Sn₄PbSe₅ [C2/m, No. 12], (100) face, 12.2 Å film by LAK (remark: doubtful: the cells may differ in a second way, such as a distortion that only some of them made, so their differences needn't come from the stated change) => electron affinity χ 3.9 eV
NiCa₂ [Cmcm, No. 63], (100) face, 8.3 Å film by r2SCAN => density of states within about 0.2 eV of the Fermi energy 0.821 states/eV per atom
NbTi₅ [Amm2, No. 38], (010) face, 8.2 Å film by HSE06 => calculated E_gap 0.0 eV
Sn₄NiLa₂ [Amm2, No. 38] by r2SCAN+rVV10 (remark: doubtful: it includes the strain energy of another functional's geometry) => heat of formation -0.8 eV atom⁻¹
Zn₂AgY₅ [Fmmm, No. 69], neutral Zn antisite on the Ag site, 32-atom cell, from the pure elements by r2SCAN => E_form -0.1 eV
Ga₂CuTi₆ [P6̄2m, No. 189], (101̄0) face, 18.8 Å film by HSE06 => calculated E_gap 0.0 eV
ScNaCs₂H₆ [Fm3̄m, No. 225] by PBEsol => incompressibility 21 GPa
Ag2ZnSiTe4 [I-42m], Sb substituting for Si, 1 in 5 by DD-RSH-CAM => largest local magnetic moment (spin contribution) 0.132 μB